* TaB/Ge(111) interface: r2SCAN with HSE06 band edges (remark: this method failed its lab check) n-type Schottky barrier height 0.73 eV, p-type Schottky barrier height -0.08 eV
* In(101) bonded to zircon-structured YVO4(100): r2SCAN+rVV10 with HSE06 band edges n-type Schottky barrier height 0.26 eV
* PtGa2/β-Ga2O3(100) interface: r2SCAN with HSE06 band edges (remark: this method failed its lab check) n-type Schottky barrier height 0.68 eV, p-type Schottky barrier height 3.50 eV
* Pm-3m ScPd3(111) on P-3m1 Ge2Sb2Te5(0001): r2SCAN+rVV10 with HSE06 band edges (remark: this method failed a lab check: a barrier's change between two metals on one substrate) n-type Schottky barrier height -0.06 eV, p-type Schottky barrier height 0.39 eV
* P63/mmc Zr(10-10) on Pnna GeAsSe(001): r2SCAN+rVV10 with HSE06 band edges (remark: this method failed a lab check: a barrier's change between two metals on one substrate) n-type Schottky barrier height 1.12 eV, p-type Schottky barrier height 1.16 eV
* Au(001) bonded to olivine-structured Mg2SiO4(100): r2SCAN+rVV10 with HSE06 band edges n-type Schottky barrier height 4.15 eV
* hexagonal NbGe2(10-10) on tetragonal ZnCN2(110): r2SCAN+rVV10 with HSE06 band edges (remark: this method failed a lab check: a barrier's change between two metals on one substrate) n-type Schottky barrier height 2.40 eV, p-type Schottky barrier height 2.52 eV
* orthorhombic IrSi(010) on SiC(111)B [F-43m]: r2SCAN+rVV10 with HSE06 band edges (remark: this method failed a lab check: a barrier's change between two metals on one substrate) n-type Schottky barrier height 0.62 eV, p-type Schottky barrier height 1.60 eV